Compound & System & Functional & Remark & ¹⁷O quadrupolar coupling constant C_Q [MHz] & Asymmetry parameter η of the electric field gradient tensor \\
\hline
amorphous InGaZnO$_4$ with a low mass density of 5.53 g cm⁻³ & O atom (neighbours Zn at 1.88 Å (which has 2 O), Zn at 1.89 Å (4 O), In at 2.14 Å (5 O); 3.3 Å from the defect) at an O vacancy (charge 0; the missing O was bonded to 2 In, 1 Ga and 1 Zn; nearest metals Zn at 1.5 Å, Ga at 1.6 Å, In at 2.3 Å, In at 2.6 Å and Zn at 3.8 Å) & HSE06 on r2SCAN geometries & such values missed their lab check; a learned potential made the glass & 5.17 & 0.29 \\